Calculated properties

SiCl4 adsorbate on Si-terminated Mo3Si(110) bearing 4.4 Cl atoms nm⁻², 1.35 nm² cell
functional: optB88-vdW//rev-vdW-DF2
remark: the same calculation in rev-vdW-DF2 missed its lab check on clean surfaces; it binds differently on the clean surface
shift in adsorption energy vs. the clean surface (positive if weaker): -0.11 eV

TaF5 adsorbed on Al-terminated Al3Ta(110) precovered with 17.2 H per nm², 1.4 nm² cell
functional: r²SCAN+rVV10//rev-vdW-DF2
remark: the same calculation in rev-vdW-DF2 missed its lab check on clean surfaces; the surface itself rearranges; the search may have missed a lower arrangement of the layer; may include a further rebuilding of the surface
surface binding energy of the adsorbate, Eb (negative if bound): -1.70 eV

a regular Si-O bond near the interface of amorphous SiO2 on β-Ga2O3(-201), 1.7 Å into the amorphous SiO2 from interface 1, total charge 0, reaction: Si-O + H2 → Si-H + H-O
functional: hybrid DFT (HSE06)
remark: one path at one site in one model; the bonds that change differ from those named; an end point may not be fully relaxed; the reactants have a lower arrangement; not checked against measurements
energy of the final state relative to the initial state: -0.50 eV

titanium diboride [P6/mmm], N at a vacancy trap on the Ti sublattice, N next to 2 B, including the vacancy's formation, N taken from NH3 with release of H2, removed Ti referred to the pure element
functional: DFT (r2SCAN)
remark: not checked against measurements
solution energy without ZPE correction: 8.98 eV
ZPE-corrected solution energy: 8.55 eV

clean GaAs(110), reaction H2S(g) → SH* + H* (dissociative adsorption; SH goes to the Ga atom and H to the As atom) at two bonded surface atoms (bare Ga and bare As), 1.35 nm² cell
functional: r²SCAN+rVV10
zero-point vibrational energy (ZPVE) correction to the barrier height, measured from the adsorbed state: -0.09 eV
ZPE correction to the transition state energy, referenced to the separated reactants: -0.02 eV
ΔZPE_ads before reaction: 0.07 eV
ΔZPE of reaction (separated reactants → product): 0.05 eV

CuBr(110), reaction Cu* + Br* + Hacac(g) → Cu(acac)* + HBr(g) at a top Cu atom (originally bonded to 3 Br), 1.78 nm² cell
functional: rev-vdW-DF2//r²SCAN+rVV10
remark: not checked against measurements; the whole slab distorted, so it may not be the real surface
reaction energy of ligand uptake: 1.00 eV

(101) face of alpha-cristobalite SiO2 carrying 4.9 hydroxyls per square nanometre as single silanols, C atom (in C4H12NO3Si; bonded to 3 H and C; C-C 1.51 Å) of the adsorbed product of the step O-SiH2(NEt2)* + O3 → O-SiH2(NEtCHMe-OOOH)* (earlier: SiH2(NEt2)2 binds at O-H and loses NEt2 as HNEt2), coverage 0.61 per nm²
functional: PBEsol ΔSCF on r²SCAN+rVV10 geometries
remark: not checked against measurements; the product may have lower forms
C 1s XPS binding-energy shift relative to C bonded to 3 H and C in gaseous bis(diethylamino)silane (BDEAS): 0.58 eV

Ti at the coincidence interface of Cu(111) with W(110), one solute atom per 1.11 nm², matched at 10:8 surface cells, rotated by 5.3°, W strained by -0.3% and -2.3%
functional: DFT (r2SCAN)
remark: this method missed its lab check; an idealized interface, with no sites tried inside the W; the conductor would break within itself first
Rice-Wang strengthening energy per solute atom (positive = strengthening, negative = embrittling), solute remaining on the Cu surface: 0.44 eV
change in the Griffith work of interfacial separation due to the solute (solute on the Cu fracture surface): 0.06 J/m²

cassiterite (tin dioxide), Cr_{Sn}, charge -1, spin 3/2, about D2h symmetry, nucleus: O with 1 Cr at 2.02 Å and 2 Sn at 2.03 to 2.04 Å, 2.02 Å from the atom with the most spin, mean of 4 alike
functional: DD-PBE0 on HSE06 geometries
a_iso(¹⁷O): 3.19 MHz
anisotropic part b of the ¹⁷O hyperfine interaction (A∥ = a_iso + 2b): -1.19 MHz
oxygen-17 quadrupole coupling constant (QCC): 6.25 MHz
Voronoi spin population of the atom: 0.015 electrons

otherwise H-covered Si(001)-2×1, band of the wag of GeH2 bonded to two Ge (one mode per cell) at the reacting site after the step Ge2H6(g) → Ge2H5* + H* (at the two atoms of one dimer (bare Ge and bare Ge)), 2.4 nm² cell
functional: r²SCAN+rVV10
remark: not checked against measurements; the product may have lower forms
infrared intensity per cell for polarization perpendicular to the surface: 34 km/mol

hydroxylated wurtzite ZnO(0001), with 5.6 bridging OH per nm², surface O atom (bonded to H and Zn; accepting 2 H bonds from O; 0.6 Å above the adsorbate-free surface's top heavy atom) beside intact adsorbed HCOOH, coverage 0.92 per nm²
functional: r²SCAN ΔSCF on r²SCAN+rVV10 geometries
remark: the slab has an unscreened polarization field; at best metastable, as a reacted form is lower; a bond of the surface opens
final-state contribution to the O 1s core-level shift relative to the substrate peak: 1.33 eV

the reaction Ir(acac)2* + H* → Ir(acac)* + Hacac* on Ir(100), Hacac: acetylacetone (enol), acac: acetylacetonate
functional: r²SCAN+rVV10//rev-vdW-DF2
remark: this method puts whole depositions too far uphill
energy of reaction with all species adsorbed separately: -0.25 eV

antipolar orthorhombic (Pbca) HfO2 with Y on 6.25% of the cation sites and P on 6.25% of the cation sites, stress-free, one quasi-random Hf28Y2P2O64 cell
functional: r²SCAN+rVV10
remark: not checked against measurements
energy referenced to the polar Pca21 structure: 9.5 meV per formula unit

bilayer of a-ZrO2 on top of a-Al2O3, O atom (bonded to 2 Zr at 1.92 to 1.93 Å with an angle of 151°; 2.9 Å from the defect's centre; 2.9 Å into the amorphous ZrO2 from the interface) at an O vacancy (charge 0; 5.7 Å into the amorphous ZrO2 from the interface) in a stack
functional: r²SCAN ΔSCF on HSE06 geometries
remark: atoms' shifts narrowly missed their lab check; one small model of the interface; includes a wider rearrangement of the stack
core-level shift (CLS) of O 1s from its mean binding energy inside the pristine (defect-free) amorphous ZrO2: -0.12 eV

fluorinated m-HfO2(-111) at a coverage of 18.3 F atoms nm⁻², C atom (bonded to 3 H and C; C-C 1.52 Å) of intact adsorbed AlEt3, coverage 0.76 per nm²
functional: PBEsol ΔSCF on r²SCAN+rVV10 geometries
remark: not checked against measurements; the surface is metastable, as it has a lower form; partly dissociated, with a bond stretched by over 18%; a bond of the surface opens
C 1s binding energy shift relative to C bonded to 3 H and C in gas-phase AlEt3: 0.23 eV

an extra Zn atom in amorphous Ta50N32O18, relaxed from the largest voids, mean over sites
functional: DFT (r2SCAN)
remark: not checked against measurements; a learned potential made the glass; the glass settled further at some sites
solution energy relative to bulk Zn: 0.87 eV